First-principles data

Within r²SCAN+rVV10, hexagonal Mg (10-11) on top of orthorhombic Ni<sub>2</sub>Si (001) is found to have a work of separation of 3.18 J/m², a shortest distance across of 2.52 Å and a contact potential of -0.822 eV.

Experiment gives Os on Ge a Schottky barrier for electrons of 0.4 eV (300 K, n-type, highest reported value). Os on a Ge (111) substrate was studied in r²SCAN with HSE06 band edges, where its electron barrier equals 0.335 eV and its hole barrier equals 0.318 eV.

Within r²SCAN+rVV10 with HSE06 band edges, LaOBr on HfSe2 is found to have an electron barrier from the lower sheet into the upper of 2.39 eV.

hexagonal Ti (10-11) on top of cubic Ge (100) was studied in r²SCAN+rVV10, where its shortest distance across equals 2.54 Å and its interface dipole equals -0.270 eV.